DFT results

compound	space group	system	theory	electron affinity χ [eV]
(110) Ag1 Al1 Se1 Te1 surface	I2_12_12_1, #24	top layer Se, then AgAl, from the bulk band edges	r2SCAN+rVV10	4.18